Simulation summary

Q: What does DFT-r2SCAN give for GeSi3O8 (C2, no. 5)?
A: The lattice constant a is 7.058 Å, the lattice constant b is 7.050 Å, the lattice constant c is 6.928 Å, the density is 2.744 g/cm³, the mean distance to the nearest neighbour is 1.626 Å and the β of the conventional cell is 90.22 °.